WCu2Ni (Pmmm) | PET-OMat-S (machine-learned potential) | bulk modulus: 192 GPa
Sr6AsP3 (#8) | PET-MAD-S 1.6 (machine-learned potential) (remark: doubtful: it relaxed to a cell whose proportions differ from the given one's by over 8%) | bulk modulus: 34 GPa